Computed values

Within DFT (PBEsol), iridium-site antimony (Sb(Ir)) in IrAl3 (P63/mmc, #194) (12.5% Sb) is found to have an average nearest-neighbor distance at the 11-coordinate dopant site of 2.963 Å and a volumetric strain based on volume per atom of 4.252 %.
Within DFT (PBEsol), tin-site aluminum (Al(Sn)) in In2SnBi2 (C2/m, #12) (12.5% Al) is found to have an average nearest-neighbor distance at the 11-coordinate dopant site of 3.343 Å.
Within DFT (PBEsol), P substituting for Te in Pd6SnTe2 (P-62m) (1 in 6) is found to have an average nearest-neighbor distance at the 11-coordinate dopant site of 2.767 Å and a volumetric strain based on volume per atom of 0.723 %.
Germanium-site gallium (Ga(Ge)) in Co6SiGe2 (P-62m, #189) (1 in 6) was studied in r2SCAN meta-GGA (remark: doubtful: the cells may differ in a second way, such as a distortion that only some of them made, so their differences needn't come from the stated change), where its average nearest-neighbor distance at the 11-coordinate dopant site equals 2.519 Å.